{"formula": "SiMe3(OEt) adsorbed on bare RuO2(110)", "case": "coverage 0.85 per nm², intact", "xc": "rev-vdW-DF2", "shortest bond from adsorbate O to surface Ru [Å]": 2.23}
{"formula": "O2Zr", "sg": "P42/nmc, No. 137", "case": "magnesium-for-zirconium substitution", "xc": "HSE06 hybrid DFT", "distance from the Mg atom to its nearest neighbour, O (charge +2) [Å]": 2.02, "displacement of the Mg atom from the lattice site (charge +2) [Å]": 0.30, "distance from the Mg atom to its nearest neighbour, O (charge 0) [Å]": 1.99, "displacement of the Mg atom from the lattice site (charge 0) [Å]": 0.31, "distance from the Mg atom to its nearest neighbour, O (charge -2) [Å]": 2.06, "displacement of the Mg atom from the lattice site (charge -2) [Å]": 0.00}
{"formula": "isolated Li⁰–Fe⁰ atom pair", "case": "lowest electronic state found, unrestricted calculation", "xc": "scalar-relativistic r2SCAN", "net number of unpaired spins (1.3 Å apart)": 3, "net number of unpaired spins (1.4 Å apart)": 3, "net number of unpaired spins (1.5 Å apart)": 3, "net number of unpaired spins (1.6 Å apart)": 3}
{"formula": "amorphous In-Ga-Zn oxide (In:Ga:Zn = 10:1:1)", "case": "H on metal at an O vacancy holding one H (charge -1; with two electrons trapped on metals)", "xc": "r2SCAN meta-GGA", "remark": "such values missed their lab check, which had only other elements; a learned potential made the glass; most sites may ionize in a larger cell; some sites include a lasting rearrangement of the glass; most sites are probably less stable than at charge +1", "size of the quadrupole coupling C_Q of ²H (mean over 9 sites) [MHz]": 0.052, "size of the quadrupole coupling C_Q of ²H (lowest of 9 sites) [MHz]": 0.036, "size of the quadrupole coupling C_Q of ²H (highest of 9 sites) [MHz]": 0.068, "scatter (1σ) of the size of the quadrupole coupling C_Q of ²H (over 9 sites) [MHz]": 0.012}
{"formula": "rutile-structured TiO2 with Ti-site co-substitution of 1 Al and 1 Ta per 8-f.u. supercell", "case": "lowest-energy configuration found, (110) film under 0% biaxial strain, space group Cm, ideal rutile axes with a ≤ b", "xc": "PBEsol on r2SCAN+rVV10 geometries", "remark": "not checked against measurements; for one orientation of the dopants", "mean Born effective charge of Ta along a [e]": 7.09, "mean Born effective charge of Ta along b [e]": 7.09, "mean Born effective charge of Ta along c [e]": 8.60, "mean Born effective charge of O along a [e]": -2.90, "mean Born effective charge of O along b [e]": -2.90, "mean Born effective charge of O along c [e]": -3.40}
{"formula": "otherwise hydrogen-covered 4H-SiC(11-20)", "case": "reaction H2(g) + Cl* → H* + HCl(g) (exchange with a surface group; the two bonds swap partners) at a surface Si atom, neighbouring C capped by H, 1.07 nm² simulation cell", "xc": "RPBE//r2SCAN+rVV10", "remark": "not checked against measurements", "activation barrier (from the adsorbed state) [eV]": 2.25, "transition-state energy (relative to the separated reactants) [eV]": 2.28, "reverse barrier (from the adsorbed products) [eV]": 1.61}
{"formula": "cleavage of the Si–Ge bond by aqueous F⁻ in the SiH(GeH3)(SiH3)-GeH3 cluster model of SiGe", "case": "associative attack at 1 molar etchant, with 3 more water molecules included explicitly", "xc": "ωB97M-V/SMD//B3LYP-D4", "remark": "this method missed its lab check; ωB97M-V's barriers for Ge and SiGe are far above those from measured etch rates", "gas-phase electronic part of the Gibbs energy barrier at 25 °C [kJ/mol]": -44.7, "continuum solvation part of the Gibbs energy barrier at 25 °C [kJ/mol]": 89.2, "zero-point part of the Gibbs energy barrier at 25 °C [kJ/mol]": -6.3, "thermal enthalpy part of the Gibbs energy barrier at 25 °C [kJ/mol]": -1.4, "entropic (-TΔS) part of the Gibbs energy barrier at 25 °C [kJ/mol]": 58.3}
{"formula": "bixbyite In2O3", "sg": "Ia-3", "case": "Mn on In's site, in its lowest form at each charge", "xc": "DD-r2SCAN", "remark": "the supercell may bias an open shell's anisotropy; not checked against measurements", "lowest principal value of the elastic dipole (positive if it expands the crystal) (charge +1, Fermi level at the valence band top) [eV]": -13.3, "middle principal value of the elastic dipole (positive if it expands the crystal) (charge +1, Fermi level at the valence band top) [eV]": -13.3, "highest principal value of the elastic dipole (positive if it expands the crystal) (charge +1, Fermi level at the valence band top) [eV]": -9.7}
{"formula": "dissociation of an isolated Si2H5Cl molecule into SiH2ClSiH2 and H⁻ upon capture of a free electron", "case": "parent molecule: chlorodisilane", "xc": "B2GP-PLYP-D3(BJ)//ωB97X-D3(BJ)", "remark": "not checked against measurements", "thermochemical threshold energy at 0 K [eV]": 3.16}
{"formula": "benzene adsorbed on amorphous SiO2 with 4.1 F per nm²", "case": "molecular adsorption, coverage 0.69 nm⁻²", "xc": "r2SCAN+rVV10", "remark": "one small patch, and a learned potential made the glass; the surface is metastable, as it has a lower form", "net Bader charge on the adsorbate [e]": 0.04, "vacuum level shift on adsorption [eV]": -0.08}
{"formula": "Al3V", "sg": "I4/mmm", "case": "off-center Cl on V's site, D022 structure", "xc": "PBEsol + defect scattering theory", "remark": "not checked against measurements; only the initial slope, as a whole at.% may add far less", "residual resistivity in the dilute limit (averaged over directions) [μΩ cm per at.%]": 124}
{"formula": "aqueous cleavage of the Ge-N bond of Ge(OH)3-NHGeH3 (a cluster model of germanium oxynitride) by F⁻", "case": "associative attack at 1 molar etchant, with 3 more water molecules included explicitly", "xc": "r2SCAN-D4/SMD//B3LYP-D4", "remark": "this method missed its lab check; the change with temperature is unreliable", "log10 of the Eyring rate per bond in s⁻¹ (80 °C, 1 mol/L of etchant)": 6.3}
{"formula": "WF6 adsorbed on the bare (111) facet of Rh", "case": "molecular adsorption, coverage 1.01 nm⁻²", "xc": "rev-vdW-DF2", "remark": "the same calculation in r2SCAN+rVV10 missed its lab check", "adsorption energy (negative if bound) [eV]": -0.13}
{"formula": "sapphire (Al2O3)", "case": "oxygen self-interstitial, charge -1, spin 1/2, about C2 symmetry, nucleus: Al with 6 O at 1.82 to 2.02 Å, 3.95 Å from the atom with the most spin, mean of 2 alike", "xc": "DD-PBE0 on HSE06 geometries", "remark": "this charge is never the stable one", "quadrupole coupling eQVzz/h of ²⁷Al [MHz]": -8.87, "net spin on the atom (in its Voronoi cell) [electrons]": 0.003}
{"formula": "amorphous In-Ga-Zn oxide (In:Ga:Zn = 4:1:1)", "case": "In atom (bonded to 6 O; 2.67 Å from the defect) at interstitial H (charge -1; as a hydroxyl; nearest metals In at 2.5 Å, Zn at 2.6 Å, In at 2.7 Å, In at 2.7 Å and In at 3.0 Å)", "xc": "LAK on r2SCAN geometries", "remark": "such values missed their lab check, which had only other elements; a learned potential made the glass; it may ionize in a larger cell; metals trap two of the electrons, and in HSE06 such forms are almost never as stable as charge +1", "quadrupole coupling C_Q of ¹¹⁵In [MHz]": 134}
{"formula": "elementary step CHOH* → CH* + OH* on the Ru/Si-terminated (110) surface of RuSi in the CsCl structure type", "xc": "rev-vdW-DF2", "C-O distance in the transition state (breaking bond) [Å]": 1.84, "magnitude of the transition state's imaginary frequency (rigid slab) [cm-1]": 303, "net Bader charge on the adsorbate in the transition state [e]": -0.84, "zero-point correction to the forward barrier [eV]": -0.07}